Computed values

With hybrid DFT (HSE06), we obtain for a Re_{In} center in zinc-blende InP (with the pure elements as reservoirs) (remark: a hybrid suits this metal reservoir poorly; not checked against measurements) a formation energy with Fermi level in mid gap of 2.33 eV, a most stable charge with Fermi level in mid gap of 0.00 e, a formation energy with Fermi level at valence band top (charge +2) of 1.67 eV, a formation energy with Fermi level at valence band top (charge +1) of 1.81 eV and a formation energy with Fermi level at valence band top (charge 0) of 2.33 eV.
With r²SCAN+rVV10 with HSE06 band edges, we obtain for N on Se's site in alpha-GeSe [Pnma] (with the pure elements as reservoirs) (remark: not checked against measurements) a formation energy with Fermi level in mid gap of 1.34 eV and a most stable charge with Fermi level in mid gap of -1 e.